Task: estimate the HSE06 result for PbCO3 (lead(II) carbonate) (No. 59).
Answer: calculated min. direct gap 5.172 eV and median energy of optical transitions 8.732 eV
Measurements on PbCO3 (Pnma) find a band gap of 4.4 eV.

Q: What does DD-r2SCANH give for C10H20MgO12 (No. 2) (under 1 GPa pressure)?
A: The calculated min. direct gap is 6.107 eV.

Q: What does HSE06 give for trigonal GST147 (strained +3% in shear between [0001] and [1-100])?
A: The calculated min. direct gap is 0.544 eV.

Task: estimate the HSE06 result for BaP (P-6m2).
Answer: calculated min. direct gap 1.254 eV